Computed values

formula  case  method  remark  electronic energy of the quartet relative to the doublet [eV]
gaseous TaOCl⁻  doublet, anion of: chlorooxotantalum  PBE0-D3(BJ)//ωB97X-D3(BJ)  -  0.17
gaseous Ru(dmbd)⁻  doublet, anion of: (2,3-dimethylbutadiene)ruthenium  ωB97M-V//ωB97X-D3(BJ)  -  0.31
gaseous Mo(C2H4)(CO)2⁺  doublet, cation of: dicarbonyl(ethylene)molybdenum  B2GP-PLYP-D3(BJ)//ωB97X-D3(BJ)  a ground state's spin is unsure  0.20
gaseous Mo(NMe2)4⁻  doublet, anion of: tetrakis(dimethylamido)molybdenum  ωB97M-V//ωB97X-D3(BJ)  the ion is at best metastable  0.23